DFT results

## gas-phase ligand-exchange reaction WH(CH3)5 + SiH4 → WH2(CH3)4 + SiH3CH3
ωB97X-D3(BJ) results
entropy of activation at 298 K and 1 bar (singlet pathway, from separated reactants): -176.2 J/(mol K)
change in zero-point energy on going from the free reactants to the singlet transition state: 18.9 kJ mol⁻¹

## Si2CN4 (space group Aea2), Re-on-Si substitution (Re_Si)
hybrid DFT (HSE06) results
remark: the carriers may be the host's own; a charge may not be stable
lowest stable net charge: -3 e

## S on Si's site with added H near the interface of SiO2 on Si0.75Ge0.25(001) strained to Si, 3.9 Å into the Si0.75Ge0.25 from interface 1
DFT (r2SCAN) results
remark: one site in one model; not checked against measurements
binding energy with respect to atomic H (positive = exothermic binding), q = +1 → +1: 2.73 eV
binding energy with respect to atomic H (positive = exothermic binding), q = 0 → 0: 2.60 eV
energy cost of removing the bound H as a free atom with the Fermi energy at the valence band edge E_v of Si0.75Ge0.25: 2.73 eV
E_b vs. free H atom (E_F = E_v + E_g/2 in Si0.75Ge0.25, > 0 if bound): 2.73 eV
binding energy with respect to free atomic hydrogen for a Fermi level at the Si0.75Ge0.25 conduction-band edge (positive means favourable): 2.60 eV

## a single Pt adatom at a B step (with a triangular microfacet) of Al(111)
transition-state theory on RPBE with r2SCAN+rVV10's prefactor results
remark: the same calculation in r2SCAN+rVV10 missed its lab check on barriers; the adatom is metastable, as it's lower once it enters or rearranges the surface; the prefactor is assumed, and may be tenfold off; only a scale, as the barrier is under 3 kT
k_terrace per path for hopping (T = 250 °C): 1.7e+11 s⁻¹
k_terrace per path for hopping (T = 400 °C): 3e+11 s⁻¹

## bare Ta(110) surface, reaction GaMe3 → GaMe2* + Me* (dissociative adsorption), 1.23 nm² cell
RPBE//r2SCAN+rVV10 results
remark: r2SCAN+rVV10 missed its lab check on barriers
E_a from the adsorbed state: 0.12 eV
E_TS relative to separated reactants: -0.51 eV
reverse reaction barrier: 1.01 eV

## clean β-Si3N4(10-10) surface, intact adsorbed SiMe3Cl, coverage 0.76 per nm²
r2SCAN on r2SCAN+rVV10 geometries results
remark: at best metastable, as a reacted form is lower
vacuum level (VL) shift due to the adsorbate, referenced to the adsorbate-free surface: -1.41 eV

## amorphous In-Ga oxide (In:Ga = 1:5), Ga atom (bonded to 4 O; 3.16 Å from the defect) at interstitial H (charge -1; as a hydroxyl; nearest metals In at 2.5 Å, Ga at 2.6 Å, Ga at 2.6 Å, In at 3.0 Å and Ga at 3.2 Å)
LAK on r2SCAN geometries results
remark: such values missed their lab check; a learned potential made the glass; metals trap two of the electrons, and in HSE06 such forms are almost never as stable as charge +1
⁷¹Ga quadrupolar coupling constant C_Q: 24.8 MHz

## a 5-layer stack of BN in Ab Ca Bc Cb Bc stacking, sites lettered from the bottom, anions in capitals
optB86b-vdW results
remark: not checked against measurements; this method probably binds layers somewhat too strongly
interlayer adhesion energy per interface: 25.46 meV/Å^2

## pristine Cu(111), C atom (bonded to H, 2 C and In; one of 3 alike) of intact adsorbed InCp, coverage 1.14 per nm²
RPBE ΔSCF on r2SCAN+rVV10 geometries results
remark: its lab check passed, but had no case like this; a charge-transfer final state, so the main line may lie higher
E_B(C 1s) (E_F = 0, calibrated to one experimental line): 284.50 eV

## amorphous ternary oxide containing indium and zinc in a mole ratio of 1 to 5, O atom (neighbours Zn at 1.99 Å (which has 3 O), Zn at 2.09 Å (5 O), Zn at 2.17 Å (4 O), Zn at 2.21 Å (4 O), In at 2.23 Å (6 O); 2.63 Å from the defect) at an O vacancy holding one H (charge +1; as H on metal; the missing O was bonded to 4 Zn; nearest metals Zn at 1.9 Å, Zn at 1.9 Å, Zn at 2.1 Å, Zn at 2.6 Å and Zn at 3.2 Å)
r2SCAN ΔSCF results
remark: not checked against measurements; a learned potential made the glass; without the cell's charged background, about 0.2 eV higher per unit of positive charge
oxygen 1s core-level binding energy minus its mean value in the film without defects: -0.04 eV

## amorphous indium gallium zinc oxide with an atomic ratio of In:Ga:Zn = 1:3:2, O atom (bonded to 1 In and 3 Ga; 3.13 Å from the defect) at interstitial H (charge +1; as a hydroxyl; nearest metals Ga at 2.4 Å, Ga at 2.5 Å, Ga at 2.5 Å, Zn at 2.6 Å and In at 3.1 Å)
LAK on r2SCAN geometries results
remark: such values missed their lab check; a learned potential made the glass; the sign means little, as η is near 1
C_Q(¹⁷O): -1.94 MHz

## Sn-doped SrHfO3 perovskite (4 Sn replacing Hf per 8 f.u.), one quasi-random cell, stress-free, space group P-1, pseudocubic axes a ≤ b ≤ c, single domain at 0 K and fixed strain
DFT (PBEsol) results
remark: the same calculation in r2SCAN+rVV10 missed its lab check
isotropic average of the static dielectric tensor: 21.9
static dielectric constant along a: 22.6
static permittivity in the b direction: 21.7
static dielectric tensor component ε_cc: 21.3

## substitutional lanthanum on an ruthenium site in a-Ru50Ti50, mean over sites
PBEsol on r2SCAN geometries results
remark: not checked against measurements; a learned potential made the glass
E_sub with μ_La and μ_Ru set to the bulk elements: 2.06 eV

## near-interface trivalent silicon (two Si back bonds, one O back bond), HfSiO4 on Si(001), 0.6 Å into the Si from interface 2, the lower (001) face of Si against HfSiO4, total charge 0, reaction: Si-H → bare Si + H on a nearby anion
r2SCAN + transition-state theory with a kT/h prefactor results
remark: one path at one site in one model; the same calculation in HSE06 missed its lab check
log10(k_forward [s⁻¹]), ZPE included, at 125 °C: -18.7
log10(k_forward [s⁻¹]), ZPE included, at 400 °C: -5.5
log10 of the backward rate constant in s⁻¹, including ZPE correction, at 125 °C: 6.5
log10 of the backward rate constant in s⁻¹, including ZPE correction, at 400 °C: 9.4

## CH3NC(CH3)N(a) → CH3NC(CH2)N(a) + H(a) on the Al-terminated (100) face of NiAl
harmonic transition-state theory on rev-vdW-DF2 results
remark: this method missed its lab check on barriers
log10 of the forward rate coefficient in s⁻¹ at 200 °C: 2.2
log10 of the forward rate coefficient in s⁻¹ at 300 °C: 4.0
log10 of the forward rate coefficient in s⁻¹ at 400 °C: 5.3
300 °C reverse rate constant per site at unit coverages, log10(k/s⁻¹): -1.0

## amorphous indium gallium zinc oxide with an atomic ratio of In:Ga:Zn = 1:1:2, O atom (bonded to 1 Ga and 2 Zn; 2.64 Å from the defect) at an O vacancy with one H 4.3 Å away (charge -1; as H on metal; the missing O was bonded to 2 In and 2 Zn; the metals nearest to the vacant site are In at 1.7 Å, Zn at 1.9 Å, Zn at 2.0 Å, Zn at 2.6 Å and Zn at 3.3 Å)
HSE06 on r2SCAN geometries results
remark: such values missed their lab check; a learned potential made the glass; it may ionize in a larger cell; metals trap two of the electrons, and in HSE06 such forms are almost never as stable as charge +1; includes a lasting rearrangement of the glass
C_Q(¹⁷O): -4.58 MHz